Computed values

BaNi2Ga (space group P63/mmc) | HSE06 | density of states N(E) averaged over approximately EF ± 0.2 eV 0.399 states/eV per atom
tetragonal Au-Cu-Hg compound AuCu2Hg (space group No. 119) | r2SCAN | density of states N(E) averaged over approximately EF ± 0.2 eV 0.277 states/eV per atom | mean carrier speed at the Fermi energy 12.41 10⁵ m/s